First-principles data

Within r2SCAN, the (110) surface of Hf2Co3Si4 [Pbcn] (ending in Hf over Si) is found to have a surface energy of 2.01 J/m2. trigonal Ba2H3Br (0001) [P-3m1] (top layer a half layer of Br, then Ba) was studied in r2SCAN, where its surface energy equals 0.42 J/m2.